Calculated properties

According to PET-OMAD-S (machine-learned potential), GeSi3 (space group Fmm2, orthorhombic) has a θD from the mean sound velocity of 397.4 K.
At the PBEsol level, ScY2AlN4 (space group P2/m) shows a θD from the mean sound velocity of 680.8 K.
At the PBEsol level, HfIn2Ga (space group I-4m2, tetragonal) shows a θD from the mean sound velocity of 271.8 K.
According to PBEsol, Sn2Ge3C (space group Imm2) has a θD from the mean sound velocity of 305.9 K.
At the PBEsol level, indium(II) selenide (InSe) (space group Pnnm, orthorhombic) (remark: doubtful: it relaxed to a cell whose proportions differ from the given one's by over 8%) shows a θD from the mean sound velocity of 198.1 K. Experimentally, InSe (hexagonal) has a Debye temperature of 190 K.
At the MACE-MPA-0 (machine-learned potential) level, Hf4Pt4Zn3Hg (space group P-1) shows a θD from the mean sound velocity of 252.5 K.
At the PBEsol level, CsHSe (space group R3m, rhombohedral) shows a θD from the mean sound velocity of 98.72 K.
At the PET-OMAD-S (machine-learned potential) level, AgBC4P3N (space group R3m, rhombohedral) shows a θD from the mean sound velocity of 193.2 K.
According to PBEsol, Mo3Ni2 (space group C2/m) has a θD from the mean sound velocity of 452.5 K.
According to PBEsol, MgZn3W4O16 (space group P2) has a θD from the mean sound velocity of 411.3 K.
According to r2SCAN, ZnLa2 (space group Cmcm) has a θD from the mean sound velocity of 191.6 K.
According to PBEsol, Rb2CdO2 (space group I4/mmm, tetragonal) has a θD from the mean sound velocity of 192.9 K.
At the SG4 level, TiNb3 (space group P4/mmm, tetragonal) shows a θD from the mean sound velocity of 277.9 K. In the lab, Ti0.25Nb0.75 (alloy, Im-3m) shows a Debye temperature of 254 K (calorimetric, low-temperature specific heat).
At the PBEsol level, Y2SiS (space group P4/mmm) shows a θD from the mean sound velocity of 401.0 K.
At the PBEsol level, NbPt (space group P4/mmm, tetragonal) shows a θD from the mean sound velocity of 384.4 K.
According to LDA, PNSe (space group P32, trigonal) has a θD from the mean sound velocity of 363.5 K.
According to PBEsol, PbCaS2 (space group R-3m) has a θD from the mean sound velocity of 292.3 K.
At the PBEsol level, Pb3Se4 (space group C2/m) shows a θD from the mean sound velocity of 126.0 K.
According to r2SCAN, Ag2Te2Se (space group C2/m, monoclinic) has a θD from the mean sound velocity of 126.2 K.
At the HSE06 level, RuCoGa2 (space group P4/mmm, tetragonal) shows a θD from the mean sound velocity of 492.5 K.
At the PBEsol level, Ti2Zr4N3 (space group Cm, monoclinic) shows a θD from the mean sound velocity of 505.7 K.
According to PBEsol, BaSrPdO2Se (space group I4/mmm) has a θD from the mean sound velocity of 278.9 K.
At the PET-OMAD-S (machine-learned potential) level, GaAlAs2 (space group Pmm2, orthorhombic) shows a θD from the mean sound velocity of 333.8 K.
According to PBEsol, Ca2La2CuAgP4 (space group Cm) has a θD from the mean sound velocity of 281.3 K.